[r2SCAN meta-GGA] W2MoMn6 (space group Fmmm) (remark: doubtful: the cell and its end members may not have kept one structure): mixing enthalpy with respect to I4/mmm Mn2Mo and I4/mmm Mn2W = 1.496 meV atom⁻¹